| Crystal | Case | Functional | Remark | Activation energy from the adsorbed state [eV] | Transition-state energy referenced to the reactants at infinite separation [eV] |
|---|---|---|---|---|---|
| amorphous Si3N4 with 4.3 NH2 and 4.3 NH per nm² | reaction N-H* + SiMe2(nOct)(NMe2) → N-SiMe2(nOct)* + HNMe2 (SiMe2(nOct)(NMe2) = (dimethylamino)dimethyl(octyl)silane), 2.33 nm² cell | HSE06-D3(BJ)//r²SCAN+rVV10 | r2SCAN+rVV10 missed its lab check on barriers; its edge-sharing tetrahedra may be unusually reactive; one patch of a glass that a learned potential made; the slab has a lower form | 1.55 | 0.32 |